Calculated properties

1. LaTa7O19 [P-6c2]: DFT (r2SCAN) energy offset between the first and second valence bands 0.00 eV
2. RbY2InS4 [P-6m2]: r2SCAN+rVV10 energy offset between the first and second valence bands 0.87 eV
3. Cs2Cd2Po2S [C2/m]: r2SCAN+rVV10 energy offset between the first and second valence bands 0.08 eV
4. Rb4Tc6S13 [C2/c]: DFT (r2SCAN) energy offset between the first and second valence bands 0.06 eV
5. WSe2 [P-6m2]: r2SCAN+rVV10 energy offset between the first and second valence bands 0.12 eV
6. Cs2BaP2O6 [R-3m]: DFT (r2SCAN) energy offset between the first and second valence bands 0.55 eV
7. C26H6F4N4S4 [P-1]: r2SCAN+rVV10 energy offset between the first and second valence bands 0.21 eV
8. BiNb3O9 [P21/m]: DFT (r2SCAN) energy offset between the first and second valence bands 0.16 eV